Simulation summary

Compound	Space group	Functional	Remark	Result
monoclinic Ba15LaCu8O24	C2	r2SCAN+U	the magnetic order is undecided	max. atomic moment 0.51 Bohr magnetons; spontaneous magnetization 0.01 T
cubic Zr6In2N	Fm-3m	r2SCAN	the magnetic order is undecided	max. atomic moment 0.06 Bohr magnetons; spontaneous magnetization 0.06 T; Fermi-level spin polarization magnitude 68 %; ferromagnetic stabilization energy relative to the lowest competing magnetic order 3 meV per magnetic atom
tetragonal Pt2MnAl	I4/mmm	r2SCAN	-	max. atomic moment 3.97 Bohr magnetons; spontaneous magnetization 0.88 T; Fermi-level spin polarization magnitude 15 %; ferromagnetic stabilization energy relative to the lowest competing magnetic order 53 meV per magnetic atom
triclinic Bi3CuNb12O36	P1	r2SCAN	the magnetic order is undecided	max. atomic moment 0.92 Bohr magnetons; spontaneous magnetization 0.03 T; ferromagnetic stabilization energy relative to the lowest competing magnetic order 0.0 meV per magnetic atom
monoclinic Rb4OsO4	C2/m	r2SCAN	-	max. atomic moment 0.81 Bohr magnetons; spontaneous magnetization 0.00 T; ferromagnetic stabilization energy relative to the lowest competing magnetic order -1 meV per magnetic atom
tetragonal Ag2MnGeTe4	I-4	r2SCAN	-	max. atomic moment 4.34 Bohr magnetons; spontaneous magnetization 0.00 T; ferromagnetic stabilization energy relative to the lowest competing magnetic order -14 meV per magnetic atom
monoclinic V3Si2O8	P21/c	r2SCAN	the magnetic order is undecided	max. atomic moment 1.89 Bohr magnetons; spontaneous magnetization 0.58 T; ferromagnetic stabilization energy relative to the lowest competing magnetic order 2 meV per magnetic atom
monoclinic MnAsSe3	C2/m	r2SCAN+rVV10	-	max. atomic moment 4.38 Bohr magnetons; spontaneous magnetization 0.00 T; ferromagnetic stabilization energy relative to the lowest competing magnetic order -41 meV per magnetic atom